Calculated properties

Task: estimate the detailed balance with unit sticking on r2SCAN+rVV10//rev-vdW-DF2 result for HN(CH$_3$)$_2$/Ru(0001) (remark: the same calculation in rev-vdW-DF2 missed its lab check on binding energies).
Answer: log10 of the desorption rate constant in s⁻¹ (200 °C) 0.7, log10 of the desorption rate constant in s⁻¹ (300 °C) 3.5 and log10 of the desorption rate constant in s⁻¹ (400 °C) 5.4

Q: What does ωB97M-V//ωB97X-D3(BJ) give for the electron-induced loss of a singly charged iodine cation from gas-phase WI$_6$ leaving neutral WI$_5$ and 2 free electrons (remark: not checked against measurements; far from the other functionals; includes a large, rough spin-orbit shift; the neutral has a lower form)?
A: The thermochemical threshold energy at 0 K is 10.52 eV.

Task: estimate the r2SCAN with HSE06 band edges result for Mg on the Si site in zincblende GeSi (remark: a charge may not be stable).
Answer: highest stable charge 0.00 e

Task: estimate the transition-state theory on rev-vdW-DF2//r2SCAN+rVV10 result for Mo(CO)6 adsorbed on a full inhibitor layer of isopropanol (bound by iPrOH → C3H7O* + ½ H2; 4.0 per nm²), less one molecule per cell, on clean W(110) (surface cell area 1.48 nm², p = 10 Pa) (remark: not checked against measurements; it binds more strongly between the inhibitors; with estimated vibrations).
Answer: log10 of the equilibrium fractional coverage by the intact molecule, ignoring reactions (250 °C) -12.7

Task: estimate the binary-encounter-Bethe (BEB) theory on Hartree-Fock orbitals with an ωB97M-V threshold result for gaseous Sn(NEtMe)2 (name: bis(ethylmethylamido)tin) (remark: not checked against measurements).
Answer: peak total electron-impact ionization cross section 25.0 Å² and electron energy at the peak of the ionization cross section 72 eV

Q: What does DFT-LDA give for rutile-structured TiO$_2$ with 2 aluminum substituted for titanium and 1 missing oxygen atom per 8 formula units (lowest-energy configuration found, (110) film under -2% biaxial strain, space group Cm, ideal rutile axes with a ≤ b, single domain at 0 K and constant strain) (remark: the same calculation in r2SCAN+rVV10 missed its lab check; undoped rutile TiO2 comes out much too soft)?
A: The lowest principal static permittivity is 20.3, the middle principal static permittivity is 24.6 and the highest principal static permittivity is 36.4.

Task: estimate the harmonic transition-state theory on optB88-vdW//rev-vdW-DF2 result for ligand dissociation Zn(C$_2$H$_5$)(acac)* → acac* + Zn(C$_2$H$_5$)* on the (111) facet of Ni (acac: acetylacetonate) (remark: the same calculation in rev-vdW-DF2 missed its lab check on barriers; no saddle was found on the path).
Answer: log10 of the forward rate constant in s⁻¹ (200 °C) 12.9, log10 of the forward rate constant in s⁻¹ (300 °C) 13.0, log10 of the forward rate constant in s⁻¹ (400 °C) 13.1, log10 of the backward rate constant in s⁻¹ (300 °C, per site at unit coverages) 12.1 and log10 of the reaction probability per collision from the gas (300 °C) 0.0

Q: What does GGA-PBEsol give for the band of the C-H stretch of CH3 bonded to N (the 3rd highest in wavenumber of 3 such; one mode per cell) at the reacting site after the step N-H* + Hf(NMe2)4 → N-Hf(NMe2)3* + HNMe2 on AlN(10-10), with one NH2 on each top Al and one H on each top N (0.9 nm² cell) (remark: not checked against measurements; the product may have lower forms; rough, from few k-points)?
A: The infrared intensity (per cell, summed over both in-plane directions) is 140 km/mol.